At the r²SCAN level, Si substituting for Co at the coincidence interface of Si-terminated CoSi2(111) with β-Si3N4(0001) (lowest-energy site, 1 antisite per 0.49 nm², 4:1 surface-cell coincidence, twist 0°, Si3N4 strain -1.2% and -1.2%) (remark: an idealized interface, with no sites tried inside the Si3N4) shows a shortest Si-Si distance from the antisite atom of 2.44 Å, a shortest Si-N distance from the antisite atom of 3.34 Å, a Bader charge of the Si antisite atom of -0.44 e and a Voronoi volume of the Si antisite atom of 14.9 Å³.
According to r²SCAN, Si substituting for Co at the coincidence interface of Si-terminated CoSi2(111) with Si-terminated 3C-SiC(111) (most stable site, one antisite atom per 1.10 nm², matched at 9:13 surface cells, rotated by 13.9°, SiC strained by 1.5% and 1.5%) (remark: an idealized interface, with no sites tried inside the SiC) has a shortest Si-Si distance from the antisite atom of 2.35 Å, a Bader charge of the Si antisite atom of -0.70 e and a Voronoi volume of the Si antisite atom of 13.5 Å³.
According to r²SCAN, Si substituting for Ni at the coincidence interface of Si-terminated NiSi2(111) with Ta-terminated WC-type TaN(0001) (lowest-energy site, 1 antisite per 0.88 nm², 7:12 surface-cell coincidence, twist 10.9°, TaN strain -1% and -1%) (remark: an idealized interface, with no sites tried inside the TaN) has a shortest Si-Si distance from the antisite atom of 2.36 Å, a shortest Si-Ta distance from the antisite atom of 2.62 Å, a Bader charge of the Si antisite atom of -0.31 e, a Hirshfeld magnetic moment of the Si antisite atom of 0.00 μB and a Voronoi volume of the Si antisite atom of 15.1 Å³.
According to r²SCAN, Si_Mo at the (114)[1-10] symmetric tilt grain boundary in C11b MoSi2 (most stable site, 1 antisite per 0.81 nm²) has a shortest Si-Si distance from the antisite atom of 2.36 Å, a shortest Si-Mo distance from the antisite atom of 2.68 Å, a Bader charge of the Si antisite atom of -0.04 e and a Voronoi volume of the Si antisite atom of 14.6 Å³.